crystal & case & theory & remark & result \\
\hline
H-terminated Si(110) except at the reaction site & reaction NH3(g) → NH2* + H* (dissociative adsorption) at two bonded surface atoms (bare Si and bare Si), periodic surface cell, 1.25 nm² & transition-state theory on RPBE//r²SCAN+rVV10 & r2SCAN+rVV10 missed its lab check on barriers & log10(k/s⁻¹) from the adsorbed state at 800 °C 9.1; log10(k/s⁻¹) from the adsorbed state at 1000 °C 9.7 \\
a-SiO2 surface with an areal OH density of 4.1 × 10¹⁴ cm⁻² & reaction O-H* + SiMe(OMe)3 → O-SiMe(OMe)2* + MeOH (first ligand exchange), slab area 1.45 nm² per cell & transition-state theory on HSE06-D3(BJ)//r²SCAN+rVV10 with a ωB97M-V cluster correction & r2SCAN+rVV10 missed its lab check on barriers; one patch of a glass that a learned potential made & log10(k/s⁻¹) from the adsorbed state at 100 °C -5.5; log10(k/s⁻¹) from the adsorbed state at 200 °C -1.8; log10(k/s⁻¹) from the adsorbed state at 300 °C 0.6; log10(k/s⁻¹) from the adsorbed state at 400 °C 2.3 \\
clean Si(001)-2×1 & reaction AsH2C(CH3)3(g) → AsHC(CH3)3* + H* (dissociative adsorption) at neighbouring atoms of two dimers in one row (bare Ge and bare Ge), 2.36 nm² cell & transition-state theory on r²SCAN+rVV10 & this method missed its lab check on barriers; the path was followed in a higher electronic state & log10(k/s⁻¹) from the adsorbed state at 400 °C 8.8; log10(k/s⁻¹) from the adsorbed state at 600 °C 9.8; log10(k/s⁻¹) from the adsorbed state at 800 °C 10.3; log10(k/s⁻¹) from the adsorbed state at 1000 °C 10.8 \\
amorphous Al2O3 with 7.2 F per nm² & etch step HF(g) → F (on 1 Al) + H (on 1 O) (HF splitting its H-F bond, starting over Al and O), 1.11 nm² cell & transition-state theory on r²SCAN+rVV10 & not checked against measurements; one patch of a glass that a learned potential made; the surface is metastable, as it has a lower form & log10(k/s⁻¹) for barrier crossing from the adsorbed state at 25 °C 6.8; log10(k/s⁻¹) for barrier crossing from the adsorbed state at 250 °C 9.5; log10(k/s⁻¹) for barrier crossing from the adsorbed state at 600 °C 11.0 \\